Computed values

HfPtS4 (space group C2/m) / r2SCAN+rVV10 / average volume per atom: 20.9 Å³ per atom
SrCaCo2O4 (space group I4/mmm, No. 139), +1.5% biaxial strain parallel to (110), zero out-of-plane strain / PBE / density of electronic states g(E) within roughly 0.2 eV on either side of the Fermi level: 0.663 states/eV per atom / spin polarization ratio near the Fermi energy: -77.41 % / maximum local spin moment: 1.822 μB / E_strained − E_unstrained: 3.895 meV atom⁻¹ / mean in-plane normal stress in the tension-positive convention: 3.298 GPa
Na2YS2F (space group Cmmm, No. 65), in the Na2YSe2F lattice / RPBE / calculated E_gap: 1.84 eV
Mg5Hg3S4Se4 (space group R3m, No. 160) / PET-OMat-S (machine-learned potential) / elastic constant C44: 13.97 GPa / Hill-averaged Poisson ratio: 0.351 / longitudinal wave velocity of the polycrystalline aggregate: 3.859 km s⁻¹ / polycrystalline shear wave velocity: 1.851 km s⁻¹ / Debye temperature Θ_D from the average sound velocity: 208.1 K
rhombohedral BaTiO3 (space group R3m), +2% biaxial strain in the (0001) plane, other dimensions held / revPBE / E_strained − E_unstrained: 7.480 meV atom⁻¹ / mean in-plane normal stress in the tension-positive convention: 4.293 GPa
SrCaV2O6 (space group Cmcm) / r2SCAN / maximum local spin moment: 1.060 μB
HfSnO4 (space group Cmmm, No. 65), +2.4% biaxial strain parallel to (001), zero out-of-plane strain / PBEsol (remark: without LO-TO splitting) / highest-frequency Γ mode without LO–TO splitting: 705 cm-1
CaCdBr4 (space group P2/m), +1.5% uniaxial strain along [001] / PBE+D3(BJ) / static k value: 7.1
GeGa2Te4 (space group R-3m, No. 166) / optB86b-vdW (remark: doubtful: it includes the strain energy of another functional's geometry) / formation energy per atom: -0.15 eV per atom
IrCo5 (space group Amm2, No. 38) / vdW-DF / net magnetic moment μ: 1.37 μ_B/atom
LaGe2 (space group P6/mmm) / r2SCAN / density of electronic states g(E) within roughly 0.2 eV on either side of the Fermi level: 0.652 states/eV per atom / average v_F: 5.825 10⁵ m/s
tetragonal germanium dioxide, +3% equibiaxial strain in (001) / PET-OMAD-S (machine-learned potential) / E_strained − E_unstrained: 16.75 meV atom⁻¹ / mean in-plane normal stress in the tension-positive convention: 8.666 GPa
carbon (C) (space group R-3m, No. 166), +2.4% equibiaxial strain in (0001) / GFN1-xTB (tight binding) / E_strained − E_unstrained: 43.04 meV atom⁻¹ / mean in-plane normal stress in the tension-positive convention: 31.15 GPa
TiCuAl (space group I4mm, No. 107), in the NiCuAl lattice / PBEsol / mean ρ_0 × λ over crystal directions: 11.06 10⁻¹⁶ Ω m² / basal-plane ρλ: 10.07 10⁻¹⁶ Ω m² / ρ × λ parallel to the c axis: 13.75 10⁻¹⁶ Ω m² / Hill-averaged Poisson ratio: 0.412
Li3Pb (space group Fm-3m) / revPBE+D3(BJ) / elastic constant C44: 38.89 GPa / Hill-averaged Poisson ratio: 0.217
Ru3NiCuAl3 (space group Amm2, No. 38), +1% biaxial strain parallel to (001), zero out-of-plane strain / RPBE / density of electronic states g(E) within roughly 0.2 eV on either side of the Fermi level: 0.962 states/eV per atom